ordered Ge0.75Si0.25O2 (R-3, no. 148), (0001)-plane biaxial strain: +2.4%
functional: HSE06@PBE
theoretical smallest direct gap: 2.789 eV

BiHfNaO6Sr (F-43m, no. 216)
functional: PBE0
theoretical smallest direct gap: 4.005 eV

Cs2PdCl4 (P4/mmm), on the lattice of Tl2PdCl4
functional: hybrid DFT (HSE06)
theoretical smallest direct gap: 3.063 eV

MgCdCl4, sheet, +2% uniaxial strain in its plane, at right angles to a shortest lattice vector
functional: hybrid DFT (HSE06)
theoretical smallest direct gap: 5.847 eV

GeN2OSi (P21, no. 4)
functional: GW (G₀W₀@PBE)
theoretical smallest direct gap: 5.990 eV

RbNbO3 (P4mm), on the lattice of KNbO3
functional: hybrid DFT (HSE06)
theoretical smallest direct gap: 3.615 eV

GeHfIn2O7 (Cm, no. 8), (001)-plane biaxial strain: +3%
functional: HSE06@PBE
theoretical smallest direct gap: 3.943 eV

Al2Ga2LuO12Sc3 (R3, no. 146), uniaxial [0001] strain of +2.4%, laterally clamped
functional: revTPSS
theoretical smallest direct gap: 4.223 eV

InN
functional: hybrid DFT (HSE06)
theoretical smallest direct gap: 0.545 eV
experiment: band gap = 0.67 eV (direct)

AsGa6P5 (P3m1, no. 156), (0001)-plane biaxial strain: +1%
functional: HSE06@PBE
theoretical smallest direct gap: 1.512 eV

As5In6P (P3m1, no. 156)
functional: DFT (r2SCAN)
theoretical smallest direct gap: 0.197 eV

CoNbPb (F-43m, no. 216), (110)-plane biaxial strain: +3%
functional: GW (G₀W₀@PBE)
theoretical smallest direct gap: 1.454 eV